First-principles data

Mg₆IrZn in I4/mmm, tetragonal
functional: rMS-RPBEl
mean density of states in a window of roughly ±0.4 eV centred on EF: 0.312 states/eV per atom

Pt2Pd2Ni5 in C2/m, (001) surface, 11.0 Å film
functional: HISS
remark: doubtful: it includes the strain energy of another functional's geometry
surface energy per unit area: 1.37 J m-2